Computed values

Calculations on a chemically disordered alloy of Sb2S0.312Se2.688 in Pnma with r²SCAN+rVV10 yield a mean nearest neighbour distances (Sb–S) of 2.59 Å and a mean nearest neighbour distances (Sb–Se) of 2.70 Å.